1. TiNbVBi (I4/mmm): PBEsol B_0 139 GPa
2. Ni6Au3Zn2Cu (C2/m): PBEsol B_0 190 GPa
3. Y2AsTe (No. 160): PBEsol B_0 74 GPa
4. In4AlN2P3 (No. 160): SevenNet-l3i5 (machine-learned potential) B_0 78 GPa
5. RbMgTeI (No. 156): PBEsol B_0 21 GPa
6. CaRh2O6 (No. 162): MACE-MPA-0 (machine-learned potential) B_0 93 GPa
7. Au2MgSiO4 (No. 12): PBEsol B_0 172 GPa
8. Zr3Cu3SiGe2 (No. 189): PBEsol B_0 148 GPa